First-principles data

amorphous SiO$_{2}$ (4.1 F nm⁻²), ligand transfer F* + AlH(CH3)2 → H* + AlF(CH3)2, which hands H to a top Si atom (originally bonded to 3 O and 1 F), periodic surface cell, 1.45 nm² in area by ωB97M-V//r2SCAN+rVV10 (remark: r2SCAN+rVV10 missed its lab check on barriers; a higher saddle may lie on the way; one patch of a glass that a learned potential made; the surface is metastable, as it has a lower form) -> intrinsic barrier from the adsorbed state 0.47 eV, transition-state energy vs. reactants at infinite separation -0.24 eV, reverse barrier height referenced to the adsorbed products 0.53 eV, overall barrier including desorption (largest rise from any state to a later one) 0.47 eV